Computed values

* tetragonal Br3 Cl3 Cs2 Ge2 (P$\bar{4}$m2), at 1.5 GPa: PET-OMAD-S (machine-learned potential) volume 29.1 Å³/atom
* rhombohedral indium aluminum oxide InAl$_{3}$O$_{6}$ (R3): LDA computed smallest valence-to-conduction band gap at the same k-point 3.758 eV